1. ordered InTe0.25Se0.5S0.25 (space group R3m), -1.5% biaxial strain parallel to (0001): PBE+D3(BJ) mean electron effective mass 0.08 electron masses
2. Mg6SSe4Te (space group P3m1): PBE mean electron effective mass 0.21 electron masses